Calculated properties

With CHGNet 0.3.0 (machine-learned potential), we obtain for AgSSeY (P3m1, no. 156) (biaxially strained by +1% in the (0001) plane, cell otherwise fixed) an energy difference ΔE with respect to the unstrained lattice of 1.565 meV per atom and a mean in-plane stress (negative in compression) of 0.955 GPa.

With DFT (LDA), we obtain for ordered Sr₀.₅Ca₀.₅O₂ (C2, no. 5) ((001) biaxial strain, ε = -1.5%) an energy difference ΔE with respect to the unstrained lattice of 3.003 meV per atom and a mean in-plane stress (negative in compression) of -2.485 GPa.

With SevenNet-l3i5 (machine-learned potential), we obtain for CoMo₃ (Immm, no. 71) (+0.5% [001] uniaxial strain) an energy difference ΔE with respect to the unstrained lattice of 0.137 meV per atom and an axial stress under uniaxial loading (tensile positive) of 0.586 GPa.

With PET-OMat-S (machine-learned potential), we obtain for B₃P₂Sb (P3m1, no. 156) ((0001) biaxial strain, ε = -0.5%) an energy difference ΔE with respect to the unstrained lattice of 0.699 meV per atom and a mean in-plane stress (negative in compression) of -1.624 GPa.

Calculations on CuGePS (R3m, no. 160) (shear strain of +3.38% between the [11̄00] and [112̄0] directions) with HISS yield an energy difference ΔE with respect to the unstrained lattice of 3.622 meV per atom and a shear stress τ of 1.842 GPa.

With SCAN, we obtain for GaBiO4 (Cmmm) (+2.25% shear strain between [100] and [001]) an energy difference ΔE with respect to the unstrained lattice of 1.157 meV per atom and a shear stress τ of 1.400 GPa.

With DFT-PBEsol, we obtain for ordered Ba₀.₂₅Sr₀.₅Ca₀.₂₅Se (P2/m, no. 10) (under uniaxial strain of -3% in the [100] direction, other dimensions fixed) (remark: doubtful: two programs disagree under PBEsol) an energy difference ΔE with respect to the unstrained lattice of 7.106 meV per atom.

Calculations on ordered Sn₀.₁₂₅Si₀.₈₇₅ (Cm, no. 8) ((001) biaxial strain, ε = -1.6%) with DFT-r2SCAN yield an energy difference ΔE with respect to the unstrained lattice of 6.434 meV per atom and a mean in-plane stress (negative in compression) of -3.019 GPa.

Calculations on ordered ScTe₀.₅Se₁.₅ (P1, no. 1) ((010) biaxial strain, ε = -1.5%) with DFT (LDA) yield an energy difference ΔE with respect to the unstrained lattice of 2.877 meV per atom and a mean in-plane stress (negative in compression) of -1.321 GPa.

Calculations on AlAsBN (R3m, no. 160) ((112̄0) biaxial strain, ε = -1%) with MS2 yield an energy difference ΔE with respect to the unstrained lattice of 3.165 meV per atom and a mean in-plane stress (negative in compression) of -4.067 GPa.

Calculations on β-Si₂W ((101̄0) biaxial strain, ε = +2%) with optB88-vdW yield an energy difference ΔE with respect to the unstrained lattice of 15.16 meV per atom and a mean in-plane stress (negative in compression) of 8.504 GPa.

Calculations on AgO₂Sr (C2/m, no. 12) (+1.2% [001] uniaxial strain) with DFT (LDA) yield an energy difference ΔE with respect to the unstrained lattice of 0.510 meV per atom and an axial stress under uniaxial loading (tensile positive) of 1.068 GPa.

Calculations on CdZn2HgSeTe3 (Cm) (+2% biaxial strain in the (001) plane) with DFT-r2SCAN yield an energy difference ΔE with respect to the unstrained lattice of 3.757 meV per atom and a mean in-plane stress (negative in compression) of 0.977 GPa.

Calculations on ordered Mg₀.₄Cd₀.₆Te (I4̄m2, no. 119) (+0.8% [100] uniaxial strain) with PET-OMat-S (machine-learned potential) yield an energy difference ΔE with respect to the unstrained lattice of 0.275 meV per atom and an axial stress under uniaxial loading (tensile positive) of 0.301 GPa.

With PET-MAD-S 1.6 (machine-learned potential), we obtain for Ta2W4Mo (R-3m) (+0.8% uniaxial strain along [0001]) an energy difference ΔE with respect to the unstrained lattice of 0.807 meV per atom and an axial stress under uniaxial loading (tensile positive) of 1.949 GPa.

With DFT-PBEsol, we obtain for Al2AsSb (P3m1) (+1% biaxial strain in the (0001) plane) an energy difference ΔE with respect to the unstrained lattice of 2.098 meV per atom and a mean in-plane stress (negative in compression) of 1.296 GPa.